## V5WN3 (P3m1)
optB88-vdW results
density of states within about 0.2 eV of the Fermi energy: 0.724 states/eV per atom

## Rh3Sn (I4/mmm)
r2SCAN results
density of states within about 0.2 eV of the Fermi energy: 1.269 states/eV per atom
average Fermi velocity: 2.157 10⁵ m/s
Drude ħω_p (rms average over x, y and z): 4.173 eV
Drude ħω_p (ab-plane component): 4.327 eV
Drude plasma energy ħω_p along the c axis: 3.848 eV
ρ_0λ averaged over transport directions: 8.728 10⁻¹⁶ Ω m²